First-principles data

rhombohedral La2CuFeO6 [R-3] (spins: c) was studied in r2SCAN with spin-orbit coupling, where its signed inversion gap at the r2SCAN level (positive if normal, negative if inverted) equals 0.46 eV.

Within r2SCAN with spin-orbit coupling, cubic GeV4Te4S4 [F-43m] (spins: c) is found to have a signed inversion gap at the r2SCAN level (positive if normal, negative if inverted) of 0.11 eV.